| formula | space group | system | method | density of states within about 0.2 eV of the Fermi level [states/eV per atom] |
|---|---|---|---|---|
| orthorhombic Zr₂BN | Cmcm, no. 63 | (001) surface, 9.5-Å-thick slab | hybrid DFT (HSE06) | 0.332 |
| Ni5GeAs2 | - | (001) film, about 11 Å thick (on the ordered crystal's own axes) | HSE12s+SOC | 0.371 |